We ran Boltzmann transport at a constant relaxation time (r²SCAN's bands fitted to HSE06's, with spin-orbit coupling) on half-Heusler LuPtSb [No. 216] (temperature: 300, bands: hse06, doping: 19) and found that its CRTA Seebeck coefficient α at 300 K for 10¹⁹ cm⁻³ electron doping is -58 μV/K, its electron conductivity effective mass at 300 K and a carrier concentration of 10¹⁹ cm⁻³ is 0.15 mₑ, its Fermi surface complexity factor at an electron concentration of 10¹⁹ cm⁻³ and 300 K is 0.5, its n-type PF_max (300 K, τ = 10 fs) is 22.3 μW/(cm K²), its maximum n-type power factor along the best axis at 300 K (τ = 10 fs) is 22.3 μW/(cm K²) and its n-type power factor anisotropy at 300 K (best-axis peak over worst-axis value at the same doping) is 1.0. We ran Boltzmann transport at a constant relaxation time (r²SCAN's bands fitted to HSE06's, with spin-orbit coupling) on cubic K$_{2}$TlSb [No. 225] (temperature: 300, bands: hse06, doping: 19) and found that its CRTA Seebeck coefficient α at 300 K for 10¹⁹ cm⁻³ electron doping is -179 μV/K, its electron conductivity effective mass at 300 K and a carrier concentration of 10¹⁹ cm⁻³ is 0.13 mₑ, its Fermi surface complexity factor at an electron concentration of 10¹⁹ cm⁻³ and 300 K is 4.6, its n-type PF_max (300 K, τ = 10 fs) is 7.1 μW/(cm K²), its maximum n-type power factor along the best axis at 300 K (τ = 10 fs) is 7.1 μW/(cm K²) and its n-type power factor anisotropy at 300 K (best-axis peak over worst-axis value at the same doping) is 1.0. We ran Boltzmann transport at a constant relaxation time (r²SCAN's bands fitted to HSE06's, with spin-orbit coupling) on tetragonal CdSb$_{2}$ [No. 98] (temperature: 300, bands: hse06, doping: 19) and found that its CRTA Seebeck coefficient α at 300 K for 10¹⁹ cm⁻³ electron doping is -107 μV/K, its electron conductivity effective mass at 300 K and a carrier concentration of 10¹⁹ cm⁻³ is 0.16 mₑ, its Fermi surface complexity factor at an electron concentration of 10¹⁹ cm⁻³ and 300 K is 1.2, its n-type PF_max (300 K, τ = 10 fs) is 2.0 μW/(cm K²), its maximum n-type power factor along the best axis at 300 K (τ = 10 fs) is 3.5 μW/(cm K²) and its n-type power factor anisotropy at 300 K (best-axis peak over worst-axis value at the same doping) is 2.6. When tetragonal gallium phosphide (GaP) [No. 136] (temperature: 300, bands: hse06, doping: 19) is calculated with Boltzmann transport at a constant relaxation time (r²SCAN's bands fitted to HSE06's, without spin-orbit coupling), the CRTA Seebeck coefficient α at 300 K for 10¹⁹ cm⁻³ electron doping is -199 μV/K, the electron conductivity effective mass at 300 K and a carrier concentration of 10¹⁹ cm⁻³ is 0.29 mₑ, the Fermi surface complexity factor at an electron concentration of 10¹⁹ cm⁻³ and 300 K is 1.9, the n-type PF_max (300 K, τ = 10 fs) is 4.4 μW/(cm K²), the maximum n-type power factor along the best axis at 300 K (τ = 10 fs) is 4.8 μW/(cm K²) and the n-type power factor anisotropy at 300 K (best-axis peak over worst-axis value at the same doping) is 1.4. We ran Boltzmann transport at a constant relaxation time (r²SCAN's bands fitted to HSE06's, with spin-orbit coupling) on tetragonal CuCdAuSiTe$_{4}$ [No. 82] (temperature: 300, bands: hse06, doping: 19) and found that its CRTA Seebeck coefficient α at 300 K for 10¹⁹ cm⁻³ electron doping is -157 μV/K, its electron conductivity effective mass at 300 K and a carrier concentration of 10¹⁹ cm⁻³ is 0.17 mₑ, its Fermi surface complexity factor at an electron concentration of 10¹⁹ cm⁻³ and 300 K is 2.4, its n-type PF_max (300 K, τ = 10 fs) is 5.3 μW/(cm K²), its maximum n-type power factor along the best axis at 300 K (τ = 10 fs) is 6.0 μW/(cm K²) and its n-type power factor anisotropy at 300 K (best-axis peak over worst-axis value at the same doping) is 1.5. We ran Boltzmann transport at a constant relaxation time (r²SCAN's bands fitted to HSE06's, with spin-orbit coupling) on TlInSe2 [R3m] (temperature: 300, bands: hse06, doping: 19) and found that its CRTA Seebeck coefficient α at 300 K for 10¹⁹ cm⁻³ electron doping is -256 μV/K, its electron conductivity effective mass at 300 K and a carrier concentration of 10¹⁹ cm⁻³ is 0.24 mₑ, its Fermi surface complexity factor at an electron concentration of 10¹⁹ cm⁻³ and 300 K is 5.2, its n-type PF_max (300 K, τ = 10 fs) is 12.8 μW/(cm K²), its maximum n-type power factor along the best axis at 300 K (τ = 10 fs) is 16.8 μW/(cm K²) and its n-type power factor anisotropy at 300 K (best-axis peak over worst-axis value at the same doping) is 1.6.